| Formula | System | Functional | Remark | Formation energy for EF in the middle of the band gap [eV] | Defect charge state q (EF at midgap) [e] |
|---|---|---|---|---|---|
| wurtzite gallium mononitride | Mn dopant on a Ga site, each chemical potential set to the energy per atom of the pure element | rev-vdW-DF2 with HSE06 band edges | not checked against measurements | 1.69 | 1 |